[PBEsol + non-self-consistent spin-orbit coupling on rescaled r2SCAN geometries] Mo2N (dimolybdenum nitride) [I4_1/amd], freestanding 0.75 nm (101) film, conduction along [010] at 300 K, slab of 12 atomic layers cleaved to leave Mo 0.94 Å above the underlying Mo/N plane on each face (remark: not checked against measurements): ballistic-limit G/W (chemical potential shift Δμ = -0.2 eV) = 5.32 G₀/nm, ballistic-limit G/W (chemical potential shift Δμ = -0.1 eV) = 5.03 G₀/nm, ballistic-limit G/W (chemical potential shift Δμ = +0.1 eV) = 4.00 G₀/nm, ballistic-limit G/W (chemical potential shift Δμ = +0.2 eV) = 3.63 G₀/nm
[r²SCAN] alpha-alumina [R-3c], C_i, net spin moment: 1 μB for charge +1, 0 μB for charge 0, metastable defect configuration for charge +1 (remark: one charge is never the lowest (negative U); such energies were too low in their lab check): Eem^vert (e⁻ capture, initial q = +1) = 2.72 eV, E_opt (vertical), electron photoionization to the conduction band from charge 0 = 5.51 eV, vertical luminescence energy for valence-band hole capture, initial defect charge 0 = 1.64 eV, vertical excitation energy from the VBM to the defect level, initial charge state +1 = 4.44 eV
[r2SCAN + SOC + Boltzmann transport with a constant mean free path] La2BiN [P4/nmm], relaxed using the r2SCAN functional (remark: the same calculation in r2SCAN missed its lab check; without dispersion, so weakly bound layers or chains may lie too far apart; its Fermi surface is small, so slight doping could change this greatly; it has a gap, or nearly one, in some functional, so may be no metal): normal Hall coefficient at 295 K (low field along a, negative for n-type conduction) = 44.8 ×10⁻¹⁰ m³/C, low-field ordinary RH (295 K, H ∥ c) = -22.2 ×10⁻¹⁰ m³/C, orientation-averaged normal Hall coefficient at 295 K (low field, negative for n-type conduction) = 22.4 ×10⁻¹⁰ m³/C
[RPBE//rev-vdW-DF2] the reaction Al(Me-amd)(C2H5)* → Al(Me-amd)* + C2H5* on Al-terminated RuAl(100), Me-amd: N,N'-dimethylacetamidinate: barrier height from the adsorbed reactant to the transition state = 1.31 eV
[rev-vdW-DF2 on r2SCAN+rVV10 geometries] B- and P-doped silica glass with B:P:Si = 3:2:14 (simulated as Si28B6P4O75), reaction P-O + H2O → P-OH + H-O of one molecule with one P-O bond, single site picked for low TS energy, d(P–O) = 1.58 Å, attacked P coordination 4 O, leaving O coordination 1 P + 1 Si, ∠P–O–Si = 131° (remark: not checked against measurements; the glass is a bond-switching model; other bonds change too): pre-reaction complex (PRC) formation energy from the free gas molecule and the empty glass host = -0.41 eV
[optB88-vdW//rev-vdW-DF2] CH3C(O)2CHC(CH3)O adsorbed on Cu(111) (remark: the same calculation in rev-vdW-DF2 missed its lab check): reaction energy to form it from the gases CH4, H2O and H2 = 5.69 eV
[r²SCAN] a-InGaZnO4 at a low density of 5.24 g/cm³, O atom (bonded to 2 In and 2 Zn; 3.01 Å from the defect) at an O vacancy holding two H (charge 0; as two H on metals; the missing O was bonded to 1 In, 1 Ga and 1 Zn; nearest metals Ga at 1.7 Å, Zn at 1.8 Å, In at 2.7 Å, Zn at 2.8 Å and In at 3.5 Å) (remark: not checked against measurements; a learned potential made the glass; with the core hole its sign may differ): O 1s binding energy shift without final-state effects, relative to the O average in the defect-free film = -0.17 eV, initial-state O 1s core-level shift (CLS) from the same atom's binding energy in the pristine structure = -0.05 eV
[transition-state theory on rev-vdW-DF2//r2SCAN+rVV10] methylated amorphous SiO2 with 2.8 Si-CH3/nm² and 1.4 OH/nm² (model of SiOCH), reaction OH* + MeSO3H → O3SMe* + H2O (MeSO3H = methanesulfonic acid), lateral cell area 1.45 nm², under 10 Pa of gas (remark: this method missed its lab check on sticking probabilities; a higher saddle may lie on the way; a lower path may exist; one patch of a glass that a learned potential made; the saddle covers only part of the step; the slab may have a lower form): log10 of the site-normalized net reaction rate in s⁻¹ at 150 °C, with competing channels neglected = -3.0, log10 of the site-normalized net reaction rate in s⁻¹ at 250 °C, with competing channels neglected = -2.7, log10 of the site-normalized net reaction rate in s⁻¹ at 350 °C, with competing channels neglected = -2.4, log10 of the site-normalized net reaction rate in s⁻¹ at 450 °C, with competing channels neglected = -2.2
[PBEsol on r2SCAN geometries] pristine tungsten (100) surface, one impact of a neutral 25 eV He atom, incident along the normal, on a line that passes 0.81 Å from W at the top and 1.67 Å from W 1.5 Å below the top, slab at 0 K, at the moment of the greatest force on the projectile (remark: not checked against measurements; one trajectory, not a mean): potential energy change ΔE_pot from the resting slab and far-off projectile = 21.02 eV
[PBE0-D3(BJ)] gas-phase reaction NbHCl4 → NbCl3 + HCl (remark: not checked against measurements): reaction enthalpy change, ΔH_rxn (298 K) = 161.3 kJ mol⁻¹, reaction entropy at 298 K and 1 bar = 166 J/(mol K)
[RPBE] rock-salt zirconium nitride, (V_Zr + Ta_Zr) complex, in the lowest-energy configuration along its migration path (remark: a rival form or path lies close; not checked against measurements): algebraically smallest eigenvalue of Pij, the elastic dipole tensor (positive if the crystal expands) = -9.5 eV, middle principal value of the elastic dipole tensor Pij (positive = expands the crystal) = -9.5 eV, elastic dipole tensor, max. principal value (> 0 for expansion) = -9.1 eV
[transition-state theory on RPBE//r2SCAN+rVV10] clean GaSb(110), reaction N (adatom) + Sb (top layer) → N (top layer) + Sb (adatom) (an adatom's exchange into the top layer), 1.58 nm² cell (remark: not checked against measurements; other bonds change too): log10 of the rate constant in s⁻¹ at 400 °C = 8.5, log10 of the rate constant in s⁻¹ at 550 °C = 9.2, log10 of the rate constant in s⁻¹ at 700 °C = 9.7
[HSE06 on r2SCAN+rVV10 geometries] α-PbO2-type TiO2 with 4 In for Ti and 4 Sb for Ti in 8 formula units, lowest arrangement found, stress-free (remark: the same calculation in r2SCAN+rVV10 missed its lab check; these methods wrongly put other TiO2 phases below rutile; the α-PbO2-type cell's phonons weren't tested): total energy with respect to the rutile phase = -8.2 meV per formula unit
[ωB97M-V/SMD//B3LYP-D4 with 12 explicit outer waters] aqueous binding of C2H2O2S²⁻ to [Co(H2O)6]²⁺ yielding [Co(C2H2O2S)(H2O)4] + 2 H2O, ligand, in any protonation state: thioglycolate (remark: this method missed its lab check; the method's mean absolute error on like measurements is 1.8 log units): log K for binding at 25 °C = 9.3, standard reaction Gibbs energy at 25 °C = -53.1 kJ mol⁻¹
[PBE0-D3(BJ)//ωB97X-D3(BJ)] gas-phase dissociative ionization e⁻ + PH2(NHtBu) → PH2 + NHtBu⁺ (rearranged) + 2 e⁻ (remark: not checked against measurements): thermodynamic threshold energy at 0 K = 7.89 eV
[r2SCAN ΔSCF] amorphous ternary oxide containing gallium and zinc in a mole ratio of 1 to 2, random atom, pristine (remark: not checked against measurements; a learned potential made the glass): ΔBE(Zn 2p) relative to the Zn mean in the defect-free film (min of 4 sites) = -0.04 eV, maximum ΔEB(Zn 2p) over 4 sites, referenced to the mean for Zn in the defect-free film = 0.34 eV, intersite spread in the chemical shift of the Zn 2p photoelectron binding energy (1σ, 4 sites) = 0.17 eV
[HSE06 on r2SCAN+rVV10 geometries] 5-layer WSe2 slab with the stacking sequence AbA-BaB-AbA-BaB-AbA, site order: bottom to top, uppercase = anion (remark: not checked against measurements): absolute Γ-point VBM position (referenced to the vacuum above) = -5.245 eV, wavefunction weight on layer 1 from the bottom at the valence band edge Ev = 5 %, wavefunction weight on layer 2 from the bottom at the valence band edge Ev = 26 %, wavefunction weight on layer 3 from the bottom at the valence band edge Ev = 38 %, wavefunction weight on layer 4 from the bottom at the valence band edge Ev = 26 %, wavefunction weight on layer 5 from the bottom at the valence band edge Ev = 5 %
[RPBE//rev-vdW-DF2] CH3CH2C(O)CHCCC/Ir(211) (remark: the same calculation in rev-vdW-DF2 missed its lab check): reaction energy to form it from the gases CH4, H2O and H2 = 8.81 eV
[r2SCAN+rVV10] clean (0001) surface of ruthenium, reaction Ta(NtBu)(NMe2)3 → Ta(NtBu)(NMe2)2* + NMe2* (Ta(NtBu)(NMe2)3 = (tert-butylimido)tris(dimethylamido)tantalum), 1.01 nm² supercell (remark: crowded by its periodic images): Bader net atomic charge of the reacting Ru at the saddle point = 0.22 e, Bader net atomic charge of the reacting Ta at the saddle point = 2.10 e, Bader net atomic charge of the reacting N at the saddle point = -1.05 e
[ωB97X-D3(BJ)] gaseous SiH3(CH2tBu)⁺, doublet, cation of: (neopentyl)silane: Si–H interatomic distance (central atom to ligand) = 1.473 Å, Si–C interatomic distance (central atom to ligand) = 2.050 Å, minimum bond angle θ(C–Si–H) = 100 °, θ_max(C–Si–H) = 105 °, bond angle ∠(H–Si–H) = 115 °
[ωB97M-V//ωB97X-D3(BJ)] the product complex of the gas-phase abstraction Nb(CH3)3Cl2 + SiH3 → Nb(CH3)3Cl + SiH3Cl, doublet (remark: not checked against measurements): enthalpy relative to the separated reactants at 298 K = -70.9 kJ mol⁻¹
[GGA-PBEsol] P42/nmc-phase HfO2 with 12.5% La and 6.25% Ce cation substitution, compensated by vacancies on 3.12% of the O sites, zero stress, one Hf26La4Ce2O62 special quasirandom structure (SQS) (remark: not checked against measurements; the tetragonal cell is distorted, and is tetragonal only on average): calculated bandgap energy (counting any defect levels) = 1.5 eV
[r²SCAN] TiSi2 [Fddd], jump of one host Si atom into a neighboring Si vacancy, 2.52 Å jump with fractional vector 0.25, 0.07, 0.25, with a the shortest axis and c the longest (remark: not checked against measurements): activation barrier for the jump = 0.75 eV
[HSE] cubic yttrium oxide, (N_O + F_O) complex, lowest-energy configuration for each charge state (remark: its two charges lie on unlike sites or axes; not checked against measurements): (+/0) donor level above the valence band = 2.13 eV, pressure coefficient of ε(+1/0) − EV = -1 meV/GPa, linear pressure coefficient of E_CBM − ε(+1/0) = 30 meV/GPa
[r²SCAN] oxygen vacancy (V_O) close to the interface between amorphous SiO2 and amorphous InGaZnO4 (model 2), 1.8 Å into the amorphous SiO2 from interface 1, total charge 0, reaction: Si-Si + NH3 → Si-NH2 + H-Si (remark: one path at one site in one model; may include a change elsewhere in the stack; not checked against measurements): reaction energy = -2.13 eV
[scalar-relativistic r2SCAN] single gas-phase pair of neutral Ti and W atoms, lowest electronic state found, positive when W carries the partial positive charge: dipole moment μ at an interatomic distance of 0.3 Å = 0.15 D, dipole moment μ at an interatomic distance of 0.35 Å = 3.46 D, dipole moment μ at an interatomic distance of 0.4 Å = 1.84 D, dipole moment μ at an interatomic distance of 0.45 Å = -0.64 D, dipole moment μ at an interatomic distance of 0.5 Å = -2.64 D, dipole moment μ at an interatomic distance of 0.6 Å = -3.17 D
[PBE0-D3(BJ) on r2SCAN+rVV10 geometries] amorphous SiBCN with 8% H (modelled as Si28B24N54C8H10), reaction B-N + H2 → B-H + H-N of one molecule with one B-N bond, at one 1.4 Å bond picked as typical, with the attacked B bonded to 2 N and 1 C, and the leaving N to 1 H, 1 B and 1 Si at angles of 120° and 123° to the bond (remark: barely checked against measurements; the glass is a bond-switching model; this glass's gap and easiest reactions may be those of defects; probably about 0.2 eV too low, to judge by coupled cluster on molecules; the attacked bond doesn't fully break): transition-state energy relative to the gas-phase molecule and pristine glass = 1.84 eV, reaction barrier measured from the molecule's most stable state beside the bond = 2.00 eV
[RPBE on rescaled rev-vdW-DF2 geometries] Si-terminated NiSi2(111) slab with B substituted at one Si site 4.6 Å below the surface (remark: the same calculation in rev-vdW-DF2 missed its lab check on pure metals): substitutional incorporation energy (B source: gaseous BH3 minus 3/2 H2, Si sink: crystalline Si) = 0.73 eV
[HSE06-D3(BJ)//r2SCAN+rVV10] Si(100) (2×1) reconstructed surface with every dimer atom capped by one H, reaction AcOH → C2H4O2* (in which the surface's Si-Si bond parts; AcOH = acetic acid), 1.18 nm² supercell (remark: r2SCAN+rVV10 missed its lab check on barriers): activation barrier from the adsorbed state = 1.56 eV, transition-state energy referenced to the reactants at infinite separation = 1.20 eV
[ωB97M-V/SMD//B3LYP-D4] Si–F bond scission via acid hydrolysis with H3O⁺(aq) in the post-halogen-etch silicon model cluster Si(SiH3)3–F, 1 further explicit water, etchant at 1 mol/L, direct path with no adduct (remark: this method missed its lab check; the change with temperature is unreliable; rough, as its top isn't a saddle; with so few waters the separated reactants lie too high, so the etchant seems too reactive): Gibbs free energy barrier at 80 °C (largest rise from the reactants or any preceding minimum) = 110.7 kJ mol⁻¹, per-bond log10 TST rate (rate in s⁻¹) for 1 M etchant at T = 80 °C = -3.5, Gibbs free energy barrier at 160 °C (largest rise from the reactants or any preceding minimum) = 122.2 kJ mol⁻¹, per-bond log10 TST rate (rate in s⁻¹) for 1 M etchant at T = 160 °C = -1.8
[r²SCAN] interstitial O2 in a-InGaZnO with In:Ga:Zn = 3:1:1, q = 0, molecular O2 (S = 1), no metal–O bonds (remark: a learned potential made the glass): internuclear separation of the bonded O–O pair = 1.214 Å, highest harmonic wavenumber of the defect with the host atoms frozen = 1496 cm^-1, avg. Bader charge per atom of that O = -0.08 e
[GGA-PBEsol] Pd (palladium) [Fm-3m], cadmium as a solute on the (111) face, unreconstructed stepped (332) surface with 12.7 Å wide terraces separated by close-packed, {111}-microfaceted B steps, one Cd every 8.2 Å along the step direction (remark: not checked against measurements): terrace-to-step segregation energy (lowest-energy site on each, positive for enrichment at steps) = 0.20 eV, shift in step-edge energy per unit length for terrace-to-step transfer of cadmium = -24 meV/Å, log₁₀(θ_step/θ_terrace) for the most favorable step and terrace sites in the dilute Boltzmann limit at 25 °C = 3.3, log₁₀(θ_step/θ_terrace) for the most favorable step and terrace sites in the dilute Boltzmann limit at 200 °C = 2.1, log₁₀(θ_step/θ_terrace) for the most favorable step and terrace sites in the dilute Boltzmann limit at 400 °C = 1.5